DFT results

## niobium (Nb) in Im-3m, N interstitial defect, NH3/H2 atmosphere at 1 bar per gas, in the absence of compound formation
r2SCAN results
remark: this method missed its lab check on heats of solution; beyond the dilute limit, so only a formal value
log10 of the equilibrium concentration of dissolved N in atoms per host atom at 100 °C: 31.3
log10 of the equilibrium concentration of dissolved N in atoms per host atom at 400 °C: 18.1
log10 of the equilibrium concentration of dissolved N in atoms per host atom at 800 °C: 12.2